| formula | symmetry | system | functional | remark | magnetization M [μB per atom] | experiment |
|---|---|---|---|---|---|---|
| Fe2NaS4Tl | C2 | - | HSE06 | - | 0.00 | - |
| Fe3PdPt2 | P4/mmm | - | HSE06 | - | 1.85 | - |
| MoO4Y | C2/c | - | PBEsol | - | 0.16 | - |
| Co2CrS4 | P-42m | - | PBEsol+SOC | - | 0.27 | - |
| HgMnSeTe | P3m1 | - | MS-PBEl | not the ground state | 1.25 | - |
| V3S4Se2 | P3m1 | on the lattice of Sn3S4Se2 | rVV10 | - | 0.37 | - |
| γ′-trinickel aluminide | Pm-3m | - | LDA | - | 0.12 | saturation moment per atom = 0.0563 μB (magnetization measurement) |
| B2 CoFe | - | (110) plane strained biaxially by +1.2% | r²SCAN+rVV10 | - | 2.41 | unstrained CoFe (CuZn type, Pm-3m): saturation moment per atom = 2.35 μB (0 K, ordered state) |
| Ta2MnVPt4 | Cmmm | - | HSEsol | - | 0.52 | - |
| AgCo2Ni3 | P4/mmm | (001) plane strained biaxially by +0.75% | MGGAC | - | 0.97 | - |
| Co2Fe8GaSn | I4/mmm | - | PBEsol | - | 1.63 | - |
| Mn2Ru4Al3In3 | I4/mmm | on the lattice of Mn2Fe4Al3In3 | PBEsol | doubtful: two programs disagree under PBEsol | 0.44 | - |